Calculated properties

KYGeCl6 in P-31c, no. 163 by r2SCAN+rVV10 → germanium electric field gradient (V_zz) 0.139 ×10²¹ V/m², asymmetry parameter η of the Ge EFG tensor 0.00, modulus of the germanium nuclear quadrupole coupling e²Qq/h 0.657 MHz, frequency of the uppermost Ge NQR line 0.109 MHz, chlorine electric field gradient (V_zz) -5.44 ×10²¹ V/m², asymmetry parameter η of the Cl EFG tensor 0.90
Sr3Pt3Ga8 in Immm, no. 71 by r2SCAN meta-GGA → V/N 20.4 Å3/atom
Ti5Ta4Nb in C2/m, no. 12 by r2SCAN meta-GGA (remark: metallic, and in good metals electrons carry most of the heat) → Pugh's ductility index (B/G) 3.87, longitudinal wave velocity 4.37 km s⁻¹, transverse sound velocity 1.92 km s⁻¹, Debye sound velocity v_D 2.17 km s⁻¹, Debye temperature 247 K, glass limit of κ_lat 0.67 W m⁻¹ K⁻¹
Ca4Y2Al7Cr2SiO24 in P1 by r2SCAN+U → net magnetic moment μ 0.07 μB per atom